Simulation summary

- non-crystalline SiO2 with 4.1 surface OH per nm², reaction O-H* + AlCl3 → O-AlCl2* + HCl (first ligand exchange), 1.45 nm² cell: transition-state theory on RPBE//r²SCAN+rVV10 (remark: r2SCAN+rVV10 missed its lab check on barriers; a lower path may exist; one patch of a glass that a learned potential made; the products lie above the transition state) log10 k (s⁻¹) for barrier crossing from the adsorbed state, 100 °C 3.0, log10 k (s⁻¹) for barrier crossing from the adsorbed state, 200 °C 4.9, log10 k (s⁻¹) for barrier crossing from the adsorbed state, 300 °C 6.1, log10 k (s⁻¹) for barrier crossing from the adsorbed state, 400 °C 6.9
- clean Si(001)-(2×1) with rebonded SB steps, reaction SiH3Cl(g) → SiH2Cl* + H* (dissociative adsorption) at two neighbouring rebonded atoms at a step's foot (bare Si and bare Si), 4.73 nm² cell: transition-state theory on HSE06-D3(BJ)//r²SCAN+rVV10 (remark: r2SCAN+rVV10 missed its lab check on barriers; the steps were kept buckled, though a level form with spins is lower in some methods) log10 k (s⁻¹) for barrier crossing from the adsorbed state, 1000 °C 11.5
- Si(001)-(2×1):H surface, apart from the reacting sites, reaction AsH3(g) → AsH2* + H* (dissociative adsorption; AsH2 goes to the Si atom and H to the Ge atom) at the two atoms of one dimer (bare Si and bare Ge), 2.36 nm² cell: transition-state theory on HSE06-D3(BJ)//r²SCAN+rVV10 (remark: r2SCAN+rVV10 missed its lab check on barriers) log10 k (s⁻¹) for barrier crossing from the adsorbed state, 1000 °C 10.3
- bilayer-stepped 4H-SiC(000-1), otherwise H-saturated, reaction SiHCl3(g) → SiHCl2* + Cl* (dissociative adsorption) at two neighbouring atoms of a step's edge (bare Si and bare Si), 2.62 nm² cell: transition-state theory on rev-vdW-DF2//r²SCAN+rVV10 (remark: r2SCAN+rVV10 missed its lab check on barriers; a lower path may exist; a spin crossing wasn't calculated; its electronic state is in doubt) log10 k (s⁻¹) for barrier crossing from the adsorbed state, 1100 °C 12.2
- hydroxylated (-111) surface of monoclinic HfO2, bearing 2.3 terminal and 2.3 bridging OH groups per square nanometre, reaction O-Hf(NEtMe)3* + O3 → O-Hf(NEtMe)2(NMeCHMe-OOOH)* (oxidant's insertion; following O-H* + Hf(NEtMe)4 → O-Hf(NEtMe)3* + HNEtMe; the grafted Hf is bonded to two O of the surface), 1.31 nm² cell: transition-state theory on HSE06-D3(BJ)//r²SCAN+rVV10 (remark: not checked against measurements; a barrierless path may exist; a higher saddle may lie on the way; a lower path may exist; a spin crossing wasn't calculated; one determinant describes ozone poorly) log10 k_int (k_int in s⁻¹, from an intermediate) at 100 °C 1.1, log10 k_int (k_int in s⁻¹, from an intermediate) at 200 °C 3.4, log10 k_int (k_int in s⁻¹, from an intermediate) at 300 °C 5.0, log10 k_int (k_int in s⁻¹, from an intermediate) at 400 °C 6.1
- Ru(0001), with a quarter layer of O in hcp hollows (2×2), reaction Pt(MeCp)Me3 → C9H15Pt* + H* (dissociative adsorption), 1.01 nm² cell: transition-state theory on r²SCAN+rVV10 (remark: this method missed its lab check on barriers) log10 k (s⁻¹) for barrier crossing from the adsorbed state, 100 °C 2.1, log10 k (s⁻¹) for barrier crossing from the adsorbed state, 200 °C 4.3, log10 k (s⁻¹) for barrier crossing from the adsorbed state, 300 °C 5.7, log10 k (s⁻¹) for barrier crossing from the adsorbed state, 400 °C 6.7
- bare AlN(10-10), etch step *NH2 + *NH → *N + NH3(g) (NH3 forming from NH2 and a neighbouring NH; once the site has reacted with 3 HF), 0.93 nm² cell: transition-state theory on HSE06-D3(BJ)//r²SCAN+rVV10 (remark: not checked against measurements; the initial surface may have a lower form; the products lie above the transition state) log10 k for crossing the barrier at 25 °C (k in s⁻¹) -38.8, log10 k for crossing the barrier at 250 °C (k in s⁻¹) -16.3, log10 k for crossing the barrier at 600 °C (k in s⁻¹) -4.3
- H-covered Ge(001)-2×1, reaction H* + H* → H2(g) (recombinative desorption) with one atom from each of two neighbouring top atoms that aren't dimerised (GeH-H and SnH-H), 2.56 nm² cell: transition-state theory on rev-vdW-DF2//r²SCAN+rVV10 (remark: r2SCAN+rVV10 missed its lab check on barriers; a lower path may exist) log10 k (k in s⁻¹) at 300 °C 2.2, log10 k (k in s⁻¹) at 400 °C 4.0, log10 k (k in s⁻¹) at 500 °C 5.3
- Mo(110) with 5.4×10¹⁴ cm⁻² Cl adsorbed on the terrace, etch step *MoOCl + *Cl → MoOCl2(g) (the Mo is an adatom, and takes Cl from the terrace), 1.12 nm² cell: transition-state theory on RPBE//r²SCAN+rVV10 (remark: not checked against measurements; the products lie above the transition state) log10 k for crossing the barrier at 25 °C (k in s⁻¹) 11.2, log10 k for crossing the barrier at 250 °C (k in s⁻¹) 12.0
- β-Si3N4(0001) bearing 6.0 NH2 groups and 6.0 NH groups per nm², reaction N-Hf(NMe2)3* + NH3 → N-Hf(NH2)(NMe2)2* + HNMe2 (co-reactant's ligand exchange; following N-H* + Hf(NMe2)4 → N-Hf(NMe2)3* + HNMe2; the grafted Hf is bonded to one NH and one NH2 of the surface), 1.50 nm² cell: transition-state theory on r²SCAN+rVV10 (remark: this method missed its lab check on barriers) log10 k (s⁻¹) for barrier crossing from the adsorbed state, 300 °C 5.9, log10 k (s⁻¹) for barrier crossing from the adsorbed state, 400 °C 6.9